SnSiO4 (space group Pmmm, orthorhombic)
functional: MACE-MPA-0 (machine-learned potential)
formation energy from the elements: -2.1 eV per atom

Pd2SnTe3Se3 (space group Cm)
functional: r²SCAN
N(E) within ~0.4 eV of E_F: 0.437 states/eV per atom

LiBSe2 (space group I-42d)
functional: HSE
formation energy from the elements: -0.6 eV per atom

SrY3In4 (space group P4/mmm, tetragonal), neutral In vacancy (V_In), 32 atoms per supercell
functional: HSE
N(E) within ~0.4 eV of E_F: 0.500 states/eV per atom